transition-state theory on HSE06-D3(BJ)//r2SCAN+rVV10 predicts that the reaction O-H* + GaMe3 → O-GaMe2* + CH4 (first ligand exchange) on hydroxylated (0001) surface of wurtzite-type ZnO, bearing 5.6 bridging OH groups per square nanometre (1.08 nm² cell) (remark: r2SCAN+rVV10 missed its lab check on barriers; a more strongly bound state lies off this path; the polar slab has an unscreened field) has a log10 of the rate constant of crossing the barrier in s⁻¹ (from the adsorbed state, 100 °C) of -3.2, a log10 of the rate constant of crossing the barrier in s⁻¹ (from the adsorbed state, 200 °C) of 0.2, a log10 of the rate constant of crossing the barrier in s⁻¹ (from the adsorbed state, 300 °C) of 2.3 and a log10 of the rate constant of crossing the barrier in s⁻¹ (from the adsorbed state, 400 °C) of 3.8. r2SCAN + spin-orbit coupling predicts that Li₇Ge₂ (Cmmm) (r2SCAN structure, axes c < a < b) has a product ρλ of resistivity and mean free path (constant mean free path, along a) of 63.3 ×10⁻¹⁶ Ω m², a product ρλ of resistivity and mean free path (constant mean free path, along b) of 152 ×10⁻¹⁶ Ω m², a product ρλ of resistivity and mean free path (constant mean free path, along c) of 26.0 ×10⁻¹⁶ Ω m² and a product ρλ of resistivity and mean free path (constant mean free path, from the conductivity's mean over directions) of 49.3 ×10⁻¹⁶ Ω m². optB88-vdW//rev-vdW-DF2 predicts that the reaction WOF4(g) + 5/2 Si2H6(g) → WSi2(s) + 2 SiF2(g) + SiO(g) + 15/2 H2(g) (remark: this method missed its lab check, putting depositions too far uphill) has an electronic reaction energy of 0.09 eV, a reaction free energy with each gas at 1 bar (200 °C) of -4.18 eV, a reaction free energy with each gas at 1 bar (300 °C) of -4.98 eV and a reaction free energy with each gas at 1 bar (400 °C) of -5.79 eV. RPBE on rescaled PBEsol geometries predicts that the W solute atom at the (111) surface of copper (Fm3̄m) (unreconstructed, with the A step (close-packed, with a square microfacet), on the vicinal (557) surface with terraces 12.4 Å wide, one W per 7.6 Å of step, with W attached to the step as an adatom) has a magnetic moment of W of 2.1 μB. PBE0-D3(BJ)//ωB97X-D3(BJ) gives dissociative electron ionization of gaseous Mo(allyl) to Mo⁺, an allyl radical and 2 electrons (remark: not checked against measurements) a thermochemical threshold energy at 0 K of 8.91 eV. HSE06 (partly with r2SCAN force constants) + T-matrix and Boltzmann transport gives In-site As (As_In) in IGZO (R3m) (ordered model, charge +2, no free-carrier scattering, 1e20 defects/cm³, averaged over directions) (remark: the same calculation in r2SCAN missed its lab check on dopants that give free carriers; the defect's scattering is probably a little low; the real, disordered material conducts heat much less well) a lattice thermal conductivity at 300 K (free paths limited by boundaries to 20 nm) of 5.14 W/(m K), a lattice thermal conductivity at 300 K (free paths limited by boundaries to 100 nm) of 8.90 W/(m K) and a lattice thermal conductivity at 300 K (free paths limited by boundaries to 1000 nm) of 15.1 W/(m K). DFT-PBEsol gives a-Cu₈₀P₂₀ (melt-quenched) (remark: a learned potential made the glass) a density of 7.76 g/cm³. HSE06 on r2SCAN geometries gives an O atom (bonded to 2 In, 1 Ga and 1 Zn; 2.79 Å from the defect) at an O vacancy holding two H (charge 0; as two H on metals; the missing O was bonded to 2 In and 2 Zn; nearest metals Zn at 1.9 Å, In at 2.2 Å, Zn at 2.5 Å, In at 2.5 Å and Zn at 3.0 Å) in amorphous mixed oxide of indium, gallium and zinc in the atomic proportions 3:1:1 (remark: such values missed their lab check; a learned potential made the glass) a quadrupole coupling C_Q of ¹⁷O of 1.71 MHz. r2SCAN+rVV10 gives the etch step (*Ge)(*Si)(*SiCl)GeCl + Cl2(g) → (*Si)(*SiCl)GeCl2 + *GeCl (Cl2 breaking the Ge-Ge back bond) on Si0.5Ge0.5(100)-(2×1), with one Cl on each dimer atom (at the Ge that starts bonded to Cl at 2.16, Si at 2.40, Si at 2.47 and Ge at 2.44 Å, whose 2.44 Å bond breaks, 1.22 nm² cell) (remark: one random arrangement of the alloy) a zero-point correction to the activation barrier (from the adsorbed state) of -0.01 eV, a zero-point correction to the transition-state energy (relative to the separated reactants) of 0.01 eV, a zero-point correction to the adsorption energy before reaction of 0.01 eV and a zero-point correction to the reaction energy (from the separated reactants to the product) of 0.03 eV. CCSD(T)//ωB97X-D3(BJ) predicts that gaseous HfF2(OH)2 (name: difluorodihydroxohafnium) (remark: not checked against measurements; the ion is at best metastable; a dipole-bound anion wouldn't show in this basis) has an adiabatic electron affinity of -0.21 eV. PBEsol on HSE06 geometries gives Si-site W (W_Si) in 4H-carborundum (4H polytype, charge -1, spin 3/2, on the hexagonal site of Si, about C3v symmetry, nucleus: Si with 4 C at 1.85 to 1.90 Å, 3.11 Å from the atom with the most spin, mean of 6 alike) (remark: a mean over unlike nuclei or directions) a net spin on the atom (in its Voronoi cell) of 0.041 electrons. HSE06 on r2SCAN+rVV10 geometries gives zinc and silicon co-doped AlN, rocksalt phase, at 4.17% and 4.17% of the cation sites, respectively (stress-free, one quasi-random Al44Zn2Si2N48 cell) (remark: this method missed its lab check) a computed band gap (counting any defect levels) of 5.17 eV. ωB97M-V//ωB97X-D3(BJ) predicts that the gas-phase dissociative electron attachment e⁻ + FeCpH(CO) → FeH(CO)⁻ + Cp (remark: not checked against measurements; spin-contaminated) has a thermochemical threshold energy at 0 K of 2.29 eV. rev-vdW-DF2 gives CH₃C(CH₂)CH₃* dissociation to CH₃C(CH₂)CH₂* + H* on the NiAl(110) surface exposing both Al and Ni (remark: not checked against measurements) a reaction energy (each species adsorbed separately) of 0.28 eV. transition-state theory on r2SCAN+rVV10 gives the reaction Al-O + H2S → Al-SH + H-O of one molecule with one Al-O bond in amorphous Al2O3 (at one 1.75 Å bond picked as typical, with the attacked Al bonded to 4 O, and the leaving O to 3 Al at angles of 123° and 132° to the bond) (remark: not checked against measurements; a learned potential made the glass; other bonds change too; the search is unsure in glasses with a metal; the attacked bond doesn't fully break; no tunnelling or back reaction) a log10 of the rate per bond in s⁻¹ (in equilibrium with the gas at 1 bar, 400 °C) of -28.5 and a log10 of the rate per bond in s⁻¹ (in equilibrium with the gas at 1 bar, 900 °C) of -14.5. HISS predicts that the As–H complex (As_Si–Hᵢ) in alpha-quartz silicon dioxide (P3₂21) (net spin 0 μB at charge +2 and 1 μB at charge +1) (remark: it has rearranged away from the named sites; one charge is never the lowest (negative U); the pair isn't bound at some charges; such values missed their lab check) has a relaxation energy (charge +2, from the geometry of charge +1) of 3.77 eV and a relaxation energy (charge +1, from the geometry of charge +2) of 3.47 eV.